First-principles data

## CF$_{2}$ adsorbed on GaN(10$\bar{1}$0) with one OH on each top Ga and one H on each top N, non-dissociative adsorption, θ = 1.01 nm⁻²
r²SCAN+rVV10 results
remark: at best metastable, as a reacted form is lower in r2SCAN+rVV10; a bond of the surface opens
shortest bond length between an C atom of the adsorbate and an Ga atom of the surface: 1.96 Å
shortest bond length between an C atom of the adsorbate and an N atom of the surface: 1.42 Å
maximum adsorption-induced C–F bond length change: 0.095 Å